cobalt nickel silicide CoNiSi [Pnma], (210) surface
functional: RPBE
remark: on (210), next to Co, Ni and Si
barrier to splitting adsorbed N2 in RPBE: 2.89 eV
barrier to splitting gaseous N2 in RPBE: 2.31 eV
energy of N2's fragments side by side in RPBE: 0.93 eV
transition-state energy for splitting N2 in RPBE: 2.311 eV

HfMoAl [Imma], (011) surface
functional: r2SCAN
surface energy: 2.37 J/m2

lithium tungsten oxide Li7W5O16 [P-1]
functional: r2SCAN+U
remark: the magnetic order is undecided
largest atomic moment: 0.43 μB
magnetisation: 0.00 T

CuSbS3 [Pnma]
functional: HSE06
net moment: 0.00 μB/atom